r²SCAN+rVV10 run on WReTe4 (Pmmn) finished: ΔH_f = 0.03 eV atom⁻¹
DFT (PBEsol) run on TiPtSi (titanium platinum silicide) (Pnma) finished: ΔH_f = -1.08 eV atom⁻¹
r²SCAN-L run on Co2PtCu2 (R-3m) (remark: doubtful: it includes the strain energy of another functional's geometry) finished: ΔH_f = 0.11 eV atom⁻¹
r2SCAN meta-GGA run on lanthanum antimonide (P4/mmm) finished: ΔH_f = -1.21 eV atom⁻¹ [measured: LaSb (NaCl type, Fm-3m): formation enthalpy -70.8 kcal/mol]
DFT (PBEsol) run on CaAu4As2 (R-3m) finished: ΔH_f = -0.29 eV atom⁻¹
DFT (PBEsol) run on Tl2AsBi (I-42d) finished: ΔH_f = 0.18 eV atom⁻¹
DFT (PBEsol) run on Rb2PdPtO4 (P1) (remark: doubtful: it relaxed to a cell whose proportions differ from the given one's by over 8%) finished: ΔH_f = -0.96 eV atom⁻¹
RPA@r²SCAN run on ZrNiZnSi2 (zirconium nickel zinc silicide) (I-4m2) finished: ΔH_f = -0.48 eV atom⁻¹
rVV10 run on C3H5I5NNb (Pna21) finished: ΔH_f = -0.42 eV atom⁻¹
DFT-LDA run on Ta-Ni-Cu compound TaNiCu2 (Pmmn) (remark: doubtful: it includes the strain energy of another functional's geometry) finished: ΔH_f = -0.06 eV atom⁻¹
DFT (PBEsol) run on barite-type barium chromate finished: ΔH_f = -2.50 eV atom⁻¹ [measured: formation enthalpy -1428 kJ/mol (298 K)]
r2SCAN meta-GGA run on Ba2Mg2As2O (I4/mmm) finished: ΔH_f = -1.64 eV atom⁻¹
OFR2 run on ZrNbRu2Co2 (Imm2) (remark: doubtful: it includes the strain energy of another functional's geometry) finished: ΔH_f = -0.21 eV atom⁻¹
r²SCAN+rVV10 run on C8H24Cl2CuN4O8 (P-1) finished: ΔH_f = -0.23 eV atom⁻¹
SOGGA11 run on V2Fe (P-3m1) finished: ΔH_f = -0.09 eV atom⁻¹
r2SCAN meta-GGA run on Pd4Cu3Ge (palladium copper germanide) (I4/mmm) finished: ΔH_f = -0.28 eV atom⁻¹
DFT (PBEsol) run on C5 Ge4 Si7 (Pm) finished: ΔH_f = 0.52 eV atom⁻¹
HSE06 hybrid DFT run on Ti2RuNiAs2 (titanium ruthenium nickel arsenide) (I-42d) finished: ΔH_f = -0.91 eV atom⁻¹
PBEsol+D3(BJ) run on Bi1 Cs1 K1 La1 Te4 (P2/m) (remark: doubtful: it includes the strain energy of another functional's geometry) finished: ΔH_f = -1.02 eV atom⁻¹
PET-OMAD-S (machine-learned potential) run on Bi2 Ge1 Te4 (I-4m2) finished: ΔH_f = -0.05 eV atom⁻¹ [measured: Bi2 Ge1 Te4 (R-3m): formation enthalpy -114 kJ/mol]
HSE06 hybrid DFT run on Cs3Rb2CuSbP (R3m) finished: ΔH_f = -0.33 eV atom⁻¹
r2SCAN meta-GGA run on Mn-Co-Al compound MnCoAl2 (P4/mmm) (remark: doubtful) finished: ΔH_f = -0.33 eV atom⁻¹
MACE-MPA-0 (machine-learned potential) run on Mg7 Se5 Te2 (R3m) finished: ΔH_f = -1.14 eV atom⁻¹
MACE-MPA-0 (machine-learned potential) run on La-Zn-Hg compound La2Zn3Hg5 (C2) finished: ΔH_f = -0.26 eV atom⁻¹